DFT results

At the PET-OMAD-S (machine-learned potential) level, WTaC2 (space group P4/mmm) (ε_biax = +0.75% in the (001) plane) shows a lowest zone-center optical phonon frequency (negative if imaginary) of -75.99 cm⁻¹.
At the PBE level, W2IrAg (space group Pmm2) shows a lowest zone-center optical phonon frequency (negative if imaginary) of 81.36 cm⁻¹.
At the PET-OMAD-S (machine-learned potential) level, AlGaO3 (space group R32) shows a lowest zone-center optical phonon frequency (negative if imaginary) of 187.7 cm⁻¹.
According to MACE-MPA-0 (machine-learned potential), CaHfPd4P4 (space group C2/m) has a lowest zone-center optical phonon frequency (negative if imaginary) of 32.09 cm⁻¹.
At the PET-OMat-S (machine-learned potential) level, Cu2O (space group Pn-3m) (under uniaxial strain of +2% in the [111] direction) shows a lowest zone-center optical phonon frequency (negative if imaginary) of 58.96 cm⁻¹.
At the MACE-MPA-0 (machine-learned potential) level, Sc5Ga2N7 (space group R-3m) shows a lowest zone-center optical phonon frequency (negative if imaginary) of 74.06 cm⁻¹.
At the GFN1-xTB (tight binding) level, Ga3Al2As5 (space group R3m) shows a lowest zone-center optical phonon frequency (negative if imaginary) of 35.25 cm⁻¹.
According to PBEsol, ZnLiP (space group F-43m) (under uniaxial strain of +0.5% in the [001] direction) has a lowest zone-center optical phonon frequency (negative if imaginary) of 236.4 cm⁻¹, an average electronic part of the relative permittivity of 10.01 and an orientationally averaged refractive index in the long-wavelength limit of 3.164.
At the PBEsol level, ordered Mg2Sn0.5Si0.5O4 (space group F-43m) shows a lowest zone-center optical phonon frequency (negative if imaginary) of 162.9 cm⁻¹, an average electronic part of the relative permittivity of 3.394, an orientationally averaged refractive index in the long-wavelength limit of 1.842 and a n_e − n_o of 0.000.
At the PET-OMat-S (machine-learned potential) level, GeSc2Te4 (space group I-4m2) shows a lowest zone-center optical phonon frequency (negative if imaginary) of -50.17 cm⁻¹.
According to r2SCAN, a sheet of CdH2O2 has a lowest zone-center optical phonon frequency (negative if imaginary) of 226.7 cm⁻¹.
According to Stillinger-Weber (force field), ordered HgS0.5Se0.5 (space group P3m1) has a lowest zone-center optical phonon frequency (negative if imaginary) of 49.95 cm⁻¹.
At the PBEsol level, a nanosheet of WTe2 (isotropic in-plane strain of +2%) shows a lowest zone-center optical phonon frequency (negative if imaginary) of 121.0 cm⁻¹.
According to GFN1-xTB (tight binding), In4P3As (space group Cm) has a lowest zone-center optical phonon frequency (negative if imaginary) of 32.76 cm⁻¹.
At the LDA level, ScSbSeTe2 (space group R3m) shows a lowest zone-center optical phonon frequency (negative if imaginary) of 46.78 cm⁻¹.
At the Stillinger-Weber (force field) level, ordered ZnSe0.5Te0.5 (space group P3m1) (ε_biax = -1.5% in the (11-20) plane) shows a lowest zone-center optical phonon frequency (negative if imaginary) of 75.77 cm⁻¹.